formula, symmetry, case, functional, remark, formation energy [eV per atom]
trigonal Hf1 S1 Te1, "P3m1, trigonal", -, PBE+D3(BJ), -, -1.25
Sb2Se2Te, R3m, "sheet, 1 layer", SevenNet-0+D3(BJ) (machine-learned potential), -, -0.19
MgCd2ZnTe4, Cm, -, DFT (PBE), -, -0.55
trigonal Al2 Ru3 Si1, "P-3m1, trigonal", -, PW91, -, -0.68
orthorhombic ordered Hf0.5Zr0.5Si, "Pmc21, orthorhombic", -, PW91, doubtful: it includes the strain energy of another functional's geometry, -0.86
tetragonal K1 Na2 S4 Sb1, "I-42m, tetragonal", -, SevenNet-l3i5 (machine-learned potential), -, -0.82
orthorhombic Cd2 Te3 Zn1, "Imm2, orthorhombic", -, SevenNet-0 (machine-learned potential), -, -0.48
BiSbSeTe2, R3m, "sheet, 1 layer", PET-OMat-S (machine-learned potential), doubtful: it includes the strain energy of another functional's geometry, -0.19